DFT results

Compound, System, Method, Remark, Thermochemical threshold E_th(0 K) [eV]
Br⁻ + CrBr2⁺ ion-pair channel of gas-phase CrBr3 under electron impact, -, B2GP-PLYP-D3(BJ)//ωB97X-D3(BJ), not checked against measurements; spin-contaminated, 8.34
gas-phase electron-impact dissociative ionization CaH + e⁻ → Ca⁺ + H + 2e⁻, -, B2GP-PLYP-D3(BJ)//ωB97X-D3(BJ), not checked against measurements, 7.58
the gas-phase dissociative electron attachment e⁻ + AlH3(NEtMe2) → AlH2(NEtMe2)⁻ + H, -, B2GP-PLYP-D3(BJ)//ωB97X-D3(BJ), not checked against measurements, 3.55
dissociative electron attachment to gas-phase HfH2F2 yielding HfH2F⁻ + F, -, CCSD(T)//ωB97X-D3(BJ), not checked against measurements; spin-contaminated, 6.53
gas-phase dissociative electron attachment e⁻ + Mo(NtBu)2Br2 → Mo(NtBu)2Br + Br⁻, -, ωB97M-V//ωB97X-D3(BJ), not checked against measurements, 0.22
CH3CHI⁺ formation from gas-phase C2H5I (e⁻ + C2H5I → CH3CHI⁺ + H + 2e⁻), parent molecule: iodoethane, B2GP-PLYP-D3(BJ)//ωB97X-D3(BJ), this method's mean absolute error is over its lab check's limit, 11.68
CClBr⁺ formation from gas-phase CHClBr (e⁻ + CHClBr → CClBr⁺ + H + 2e⁻), -, CCSD(T)//ωB97X-D3(BJ), not checked against measurements, 12.66
I⁺ fragment ion production via e⁻ + SiFI3 → SiFI2 + I⁺ + 2e⁻ in the gas phase, -, PBE0-D3(BJ)//ωB97X-D3(BJ), not checked against measurements, 13.32
the gas-phase dissociative electron attachment e⁻ + Hf(OMe)3(SMe) → Hf(OMe)3⁻ + SMe, -, PBE0-D3(BJ)//ωB97X-D3(BJ), not checked against measurements, 3.50
gas-phase ion-pair formation e⁻ + Ph → C6H4⁺ (SMILES c1ccccc#1) + H⁻ + e⁻, parent molecule: phenyl radical, PBE0-D3(BJ)//ωB97X-D3(BJ), not checked against measurements, 12.50
the gas-phase dissociative ionization e⁻ + SnEtCl → SnEt⁺ + Cl + 2 e⁻, -, ωB97M-V//ωB97X-D3(BJ), not checked against measurements, 10.65
the gas-phase ion-pair formation e⁻ + TiCp(NH2)2 → Ti(NH2)2⁺ + Cp⁻ + e⁻, -, r²SCAN-D4//ωB97X-D3(BJ), not checked against measurements, 8.77
gas-phase ion-pair formation e⁻ + MoO2(NMe2) → MoO(NMe2)⁺ + O⁻ + e⁻, -, CCSD(T)//ωB97X-D3(BJ), not checked against measurements; some of this molecule's thresholds have a large triples correction, 12.60
the gas-phase dissociative ionization e⁻ + NsBu2 → CH3CHNCH(CH3)CH2CH3⁺ + C2H5 + 2 e⁻, parent molecule: di-sec-butylaminyl radical, CCSD(T)//ωB97X-D3(BJ), not checked against measurements, 9.27
gas-phase dissociative ionization e⁻ + Zn(OtBu)2 → Zn(OtBu) + OtBu⁺ (rearranged) + 2 e⁻, -, PBE0-D3(BJ)//ωB97X-D3(BJ), not checked against measurements, 9.43
Br⁺ fragment ion production via e⁻ + NBr2 → NBr + Br⁺ + 2e⁻ in the gas phase, -, B2GP-PLYP-D3(BJ)//ωB97X-D3(BJ), not checked against measurements, 13.18
gas-phase ion-pair formation e⁻ + SnMeCl2 → SnMeCl⁺ + Cl⁻ + e⁻, -, r²SCAN-D4//ωB97X-D3(BJ), not checked against measurements, 7.52
gas-phase dissociative ionization e⁻ + Zn(OSiMe3)2 → Zn(OSiMe3)⁺ (rearranged) + OSiMe3 + 2 e⁻, -, r²SCAN-D4//ωB97X-D3(BJ), not checked against measurements, 10.38
gas-phase dissociative electron attachment e⁻ + GaMe2(NH2) → GaMe(NH2) + CH3⁻, -, ωB97M-V//ωB97X-D3(BJ), not checked against measurements, 3.24
gas-phase dissociative ionization e⁻ + Ru(allyl)Br(CO)3 → Ru(allyl)Br(CO)2⁺ + CO + 2 e⁻, -, ωB97M-V//ωB97X-D3(BJ), not checked against measurements, 9.50
F⁺ fragment ion production via e⁻ + SiHF2 → SiHF + F⁺ + 2e⁻ in the gas phase, -, CCSD(T)//ωB97X-D3(BJ), not checked against measurements, 22.51
the gas-phase dissociative ionization e⁻ + SiH2F2 → SiH2F⁺ + F + 2 e⁻, -, PBE0-D3(BJ)//ωB97X-D3(BJ), not checked against measurements, 14.74
gas-phase dissociative ionization e⁻ + RuMe → Ru⁺ + CH3 + 2 e⁻, -, ωB97M-V//ωB97X-D3(BJ), not checked against measurements; an atom's spin-orbit lowering may be too small, 9.23
the gas-phase ion-pair formation e⁻ + Et2S2 → CH3CH2SSCH2CH2⁺ (rearranged) + H⁻ + e⁻, parent molecule: diethyl disulfide, CCSD(T)//ωB97X-D3(BJ), not checked against measurements, 9.78
Zn(NH2)⁻ formation through loss of neutral NH2 in DEA to gaseous Zn(NH2)2, -, B2GP-PLYP-D3(BJ)//ωB97X-D3(BJ), not checked against measurements, 2.43
Cl⁺ fragment ion production via e⁻ + SiF2Cl2 → SiF2Cl + Cl⁺ + 2e⁻ in the gas phase, -, r²SCAN-D4//ωB97X-D3(BJ), not checked against measurements, 17.84
gas-phase dissociative electron attachment e⁻ + SiMe3(NEt2) → SiMe2(NEt2)⁻ + CH3, -, B2GP-PLYP-D3(BJ)//ωB97X-D3(BJ), not checked against measurements, 2.99
Br⁺ fragment ion production via e⁻ + C2F3Br → C2F3 + Br⁺ + 2e⁻ in the gas phase, parent molecule: bromotrifluoroethylene, PBE0-D3(BJ)//ωB97X-D3(BJ), -, 15.22
the gas-phase ion-pair formation e⁻ + TiCp(OMe) → TiCp⁺ + OCH3⁻ + e⁻, -, ωB97M-V//ωB97X-D3(BJ), not checked against measurements, 8.93
the gas-phase dissociative ionization e⁻ + WCl2 → WCl + Cl⁺ + 2 e⁻, -, PBE0-D3(BJ)//ωB97X-D3(BJ), not checked against measurements; a ground state's spin is unsure, 17.47
gas-phase dissociative electron attachment e⁻ + AlH2Ph → AlH2 + Ph⁻, -, B2GP-PLYP-D3(BJ)//ωB97X-D3(BJ), not checked against measurements, 2.95
electron ionization of gaseous AsH2(OH) with neutral loss of AsH2 to leave OH⁺ and 2 free electrons, -, r²SCAN-D4//ωB97X-D3(BJ), not checked against measurements, 16.12